| formula | symmetry | system | functional | remark | result |
|---|---|---|---|---|---|
| half-Heusler ZrRuTe | - | - | RPA on RPBE's orbitals, for r2SCAN's lowest face | - | γ_RPA 1.63 J/m² |
| cubic Li2IrGe | F-43m | - | a learned potential, on slabs that it relaxed and DFT didn't | - | average surface energy of the equilibrium crystal shape from slabs relaxed with a machine-learned potential rather than DFT 1.01 J/m²; Wulff area fraction of the main facet family from slabs relaxed with a machine-learning potential but not with DFT 94 %; equilibrium morphology flatness from MLFF-optimised slabs without DFT re-optimisation 1; Wulff shape elongation (MLIP-relaxed slabs, no DFT relaxation) 1; ECS sphericity from MLFF-relaxed slabs without DFT relaxation 0.87 |
| NaTaSe2 | P63/mmc | - | r2SCAN+rVV10 | - | net spin moment 0.00 μB/atom |
| hexagonal CoIr2Zn | P-6m2 | - | r2SCAN meta-GGA | - | bulk elastic modulus 259 GPa |
| M'-type lutetium tantalate | - | - | GW (G0W0 from r2SCAN) | - | computed band-gap energy 6.36 eV |
| tetragonal Ac3Ni4Rh2B6C3 (116) surface | I4/mmm | ISPIN = 1 | DFT (PBEsol) | - | γ_surf 1.35 J/m² |
| Rh2InSn2Sb | Fmm2 | - | r2SCAN meta-GGA | - | mass density 9.53 g/cm^3; signed distance to the hull of all other phases (positive above) 98 meV per atom; cohesive energy per atom 4.10 eV atom⁻¹; electronic density of states at the Fermi level N(E_F) 0.38 per eV per atom |
| triclinic Dy5Tc(BO3)6 | P-1 | - | r2SCAN meta-GGA | 4f moments left out; the magnetic order is undecided | largest site-resolved magnetic moment 1.25 Bohr magnetons; saturation magnetisation μ_0M_s 0.07 T; energy advantage of parallel spin alignment over the best alternative arrangement -0.2 meV per magnetic atom |
| La5Ga2Si2O4Cl2 | P-4m2 | - | r2SCAN+rVV10 | - | net spin moment 0.00 μB/atom |
| orthorhombic Zr3SnO | Cmcm | - | r2SCAN meta-GGA | - | modulus of rigidity 54 GPa; E 144 GPa |
| monoclinic LiB4N4 | C2/m | - | r2SCAN+rVV10 | - | formation energy per atom -1.23 eV atom⁻¹ |
| Rh2ZnTe | R-3m | (10-14) surface | r2SCAN meta-GGA | - | workfunction 4.47 eV |
| La16AgIn15O48 | P-1 | - | r2SCANh | - | cell volume per atom 14.0 Å³/atom |
| triclinic WO3 | P-1 | ion: Cu, by: interstitial, directions: 1 | a search for hops corrected in HSE06 (with a learned potential, which alone relaxed some or all structures) | - | lowest barrier to long-range interstitial Cu migration with the HSE06 hybrid functional 0.65 eV |
| SrCaTe2 | R-3m | (10-14) surface | r2SCAN+rVV10 | - | γ_surf 0.44 J/m² |
| CaO2 | C2/c | - | HSE06 hybrid DFT | - | cell volume per atom 12.4 Å³/atom |